When a surface O atom (bonded to Zn, and to Sn of the adsorbate; 0.6 Å above the adsorbate-free surface's top heavy atom) beside the adsorbed product of the step O-SnCl3* + H2O → O-SnCl2(OH)* + HCl (earlier: SnCl4 binds at O-H and loses Cl as HCl) on hydroxylated wurtzite ZnO(0001) surface with 5.6 OH per nm² in bridge sites (coverage = 0.92/nm2) is calculated with r2SCAN on r2SCAN+rVV10 geometries (remark: the slab has an unscreened polarization field; the product may have lower forms), the ground-state QTAIM charge of O is -1.17 e and the atoms-in-molecules (AIM) charge on O with the core vacancy present and its charge counted is -0.73 e.
We ran DD-PBE0 on r2SCAN+rVV10 geometries on anatase TiO$_2$ co-doped with 1 Dy substituting for Ti and 1 interstitial H per 16 formula units (lowest-energy ordering sampled, stress-free Pm structure) (remark: not checked against measurements; 4f levels left out) and found that its calculated E$_{gap}$ is 3.61 eV.
When randomly placed interstitial C atoms in CoSi (P213) (6.2 per 100 lattice sites, begun with parallel moments) is calculated with r2SCAN on PBEsol geometries (remark: the interstitials may not be on their most stable site; a cell changed shape, which a film might not allow; not fully relaxed; this functional tends to overestimate metals' moments), the N(E$_F$) is 0.31 states/(eV atom).
We ran PBEsol on rescaled r2SCAN geometries on a free-standing 1.95 nm thick (100) film of OsAl (Pm$\bar{3}$m) (13 atomic layers, Al-terminated on both sides, T = 300 K, transport along [011]) (remark: not checked against measurements) and found that its Sharvin conductance per unit width with E$_F$ shifted by -0.2 eV is 29.0 G₀/nm, its Sharvin conductance per unit width with E$_F$ shifted by -0.1 eV is 28.4 G₀/nm, its Sharvin conductance per unit width with E$_F$ shifted by +0.1 eV is 25.1 G₀/nm and its Sharvin conductance per unit width with E$_F$ shifted by +0.2 eV is 22.1 G₀/nm.
We ran ωB97M-V without VV10//ωB97X-D3(BJ) on gaseous MnEt(CO)5 (name: pentacarbonyl(ethyl)manganese) and found that its electric dipole moment is 0.15 D.
When an In atom (neighbours O at 2.12, 2.12, 2.21, 2.22, 2.30 and 2.33 Å; nearest metal Zn at 2.97 Å; 4.78 Å from the defect) at an O vacancy with one H 2.1 Å away (charge 0; as H on metal; the missing O was bonded to 4 Zn; the metals nearest to the vacant site are Zn at 1.9 Å, Zn at 2.0 Å, Zn at 2.1 Å, Zn at 2.4 Å and Zn at 2.7 Å) in amorphous In-Zn mixed oxide with a molar In-to-Zn ratio of 1:5 is calculated with r2SCAN (remark: not checked against measurements; a learned potential made the glass; it may ionize in a larger cell; this method's Ga and In couplings were 30 to 70% too small in two measured radicals; the isotropic part lacks core polarization; this form is never the stable one in HSE06), the isotropic hyperfine parameter a for In-115 is 149 MHz, the principal ¹¹⁵In hyperfine coupling constant of least magnitude is 149 MHz, the intermediate-magnitude principal value of the ¹¹⁵In hyperfine tensor is 149 MHz and the ¹¹⁵In A-tensor principal value (largest by absolute value) is 150 MHz.
When a dangling bond on an O atom bonded to two Hf, near the interface between amorphous HfO$_2$ and 1L MoS$_2$ (1.4 Å into the amorphous HfO2 from interface 2, total charge 0, reaction: O-H + H′2 → O-H′ + HH′) is calculated with HSE06+D3(BJ) (remark: one path at one site in one model; not checked against measurements), the forward activation energy is 1.31 eV, the energy of the transition state relative to the final state is 1.33 eV and the reaction energy is -0.02 eV.
When the formation of neutral [Sn(C$_2$O$_4$)(H$_2$O)$_2$] plus H$_2$O and H⁺ from the [Sn(C$_2$HO$_4$)(H$_2$O)$_3$]⁺ cation in water (ligand, in any protonation state: oxalate) is calculated with LC-ωPBE-D3(BJ)/SMD//B3LYP-D4 with no outer waters and a literature proton hydration energy (remark: the same calculation in ωB97M-V/SMD missed its lab check; the method's mean absolute error on like measurements is 4.1 log units), the dissociation constant (pKa, 25 °C) is -5.6.